Simulation summary

With r2SCAN, we obtain for a Ga atom (bonded to 5 O; 3.94 Å from the defect) at interstitial H (charge +1; as a hydroxyl; nearest metals Ga at 2.3 Å, Zn at 2.3 Å, Ga at 2.7 Å, Ga at 3.0 Å and Ga at 3.6 Å) in non-crystalline Ga-Zn oxide of metal composition Ga:Zn = 5:1 (remark: such values missed their lab check; a learned potential made the glass) a quadrupole coupling C_Q of ⁷¹Ga of -17.3 MHz and a field-gradient asymmetry η of 0.54.
Calculations on an adsorbed antimony cluster of 3 atoms on single-layer MoTe₂ (most stable cluster geometry obtained, surface reaction not included) with r²SCAN+rVV10 (remark: this method missed its lab check) yield a binding energy per atom against isolated adatoms (positive if bound) of 1.56 eV, an energy to detach one atom as an isolated adatom of 2.29 eV and a binding energy per atom against free atoms (positive if bound) of 1.97 eV.
Calculations on a vacancy–Mg defect pair (V_N–Mg_Al) in wurtzite aluminium nitride (charge -1, spin 1/2, about Cs symmetry, nucleus: N with 4 Al at 1.88 to 1.90 Å, 1.9 Å from the atom with the most spin, mean of 2 alike) with r²SCAN on HSE06 geometries (remark: in a test radical the isotropic part was over 25% off the all-electron value) yield an isotropic ¹⁴N hyperfine coupling a of 12.9 MHz and an axial ¹⁴N hyperfine coupling b (A∥ = a + 2b) of 1.12 MHz.
Calculations on antipolar orthorhombic (Pbca) HfO2 with Ce on 6.25% of the cation sites (clamped to the polar phase's (001) plane at +1% biaxial strain, in its own lowest orientation, one quasi-random Hf30Ce2O64 cell) with r2SCAN (remark: not checked against measurements) yield an energy relative to the polar Pca21 film of -11.8 meV per formula unit.
With r²SCAN+rVV10, we obtain for a C atom (bonded to O and 2 C, and to As of the surface) of intact adsorbed hexafluoroacetylacetone (enol) on clean GaAs(110) (coverage 0.74 × 10¹⁴ cm⁻²) a bond length C-O of 1.42 Å, a shortest bond length C-C of 1.49 Å, a longest bond length C-C of 1.53 Å, a bond length C-As (to the surface) of 2.05 Å and a height above the adsorbate-free surface's top heavy atom of 1.4 Å.
Calculations on a 6-atom Nb cluster on bare θ-TaN(0001), ending in Ta (lowest form found, unreacted with the surface) with PBEsol (remark: the same calculation in r2SCAN+rVV10 missed its lab check; a larger cell may hold a lower, longer shape) yield a binding energy per atom against isolated adatoms (positive if bound) of 0.75 eV, an energy to detach one atom as an isolated adatom of 0.94 eV, an energy per atom relative to the bulk metal of 0.35 eV, an energy to split into adsorbed clusters of 4 and 2 atoms of 0.56 eV and an energy to split into adsorbed clusters of 3 and 3 atoms of 0.88 eV.
With HSE06, we obtain for the Pd interstitial in ordered Sc₀.₁₂₅Al₀.₈₇₅N (Cm) (ordered alloy, chemical potentials referenced to the elemental phases) (remark: a lower state may be missing; not converged with the cell's size; a hybrid suits this metal reservoir poorly; not checked against measurements) a formation energy with Fermi level in mid gap of 4.59 eV, a most stable charge with Fermi level in mid gap of 0.00 e, a formation energy with Fermi level at valence band top (charge 0) of 4.59 eV and a formation energy with Fermi level at valence band top (charge -2) of 15.03 eV.
Calculations on the gas-phase dissociation Cr(CO)5(NH3) → Cr(CO)5 + NH3 with r²SCAN-D4//ωB97X-D3(BJ) (remark: not checked against measurements) yield a bond dissociation energy at 0 K of 1.29 eV.
Calculations on P hopping between interstitial positions in moly disilicide (I4/mmm) (kick-out path with P replacing lattice Si, fastest axis [001], PH₃ and H₂ partial pressures of 1 bar each, dilute limit, compound formation neglected) with RPBE + harmonic transition-state theory on rescaled r²SCAN geometries and vibrations (remark: not checked against measurements) yield a log10 of the permeability in atoms/(m s) (100 °C) of -66.7, a log10 of the permeability in atoms/(m s) (400 °C) of -26.4 and a log10 of the permeability in atoms/(m s) (800 °C) of -7.5.
With r²SCAN-D4/SMD//B3LYP-D4, we obtain for Si–O bond cleavage in Si(OH)₂F-OSi(OH)₃ (a cluster model of SiO₂) by HF in aqueous solution (6 additional explicit H₂O, etchant at 1 mol L⁻¹, associative reaction path) (remark: this method missed its lab check) a Gibbs energy of the reactant complex relative to the separated reactants (25 °C) of -2.4 kJ/mol, a Gibbs energy of the first transition state relative to the separated reactants (Si-F forms, 25 °C) of 21.4 kJ/mol, a Gibbs energy of the first intermediate relative to the separated reactants (adduct, 25 °C) of -1.7 kJ/mol, a Gibbs energy of the second transition state relative to the separated reactants (H transfer, 25 °C) of 21.2 kJ/mol, a Gibbs energy of the second intermediate relative to the separated reactants (adduct, 25 °C) of 23.8 kJ/mol and a Gibbs energy of the third transition state relative to the separated reactants (Si-O breaks, 25 °C) of 26.8 kJ/mol.
Calculations on a Ga–Cd defect pair (Gaᵢ–Cd_Ga) in wurtzite gallium mononitride (lowest-energy structure taken separately for each charge) with r2SCAN (remark: not checked against measurements) yield a transition level above valence band (+2/0) of 2.17 eV, a pressure coefficient of the transition level's height above the valence band (+2/0) of 12 meV/GPa and a pressure coefficient of the transition level's depth below the conduction band (+2/0) of 23 meV/GPa.
Calculations on an O atom (neighbours Ga at 1.89 Å (which has 4 O), In at 2.20 Å (5 O), In at 2.23 Å (6 O), In at 2.35 Å (5 O)) in amorphous indium gallium zinc oxide with an atomic ratio of In:Ga:Zn = 2:1:2 (pristine, quenched model 5, 1 eV broadening, energies calibrated against the measured ZnO peak) with r²SCAN with half a core hole (remark: such values missed their lab check; a learned potential made the glass) yield an onset of the O K-edge absorption (where the cross-section reaches 0.25 Mb) of 531.35 eV, a centroid of the O K-edge absorption (over 528 to 548 eV) of 538.90 eV, a peak energy of the O K-edge absorption (1st of 4 peaks) of 533.6 eV, a peak energy of the O K-edge absorption (2nd of 4 peaks) of 539.5 eV, a peak energy of the O K-edge absorption (3rd of 4 peaks) of 544.2 eV and a peak energy of the O K-edge absorption (4th of 4 peaks) of 547.4 eV.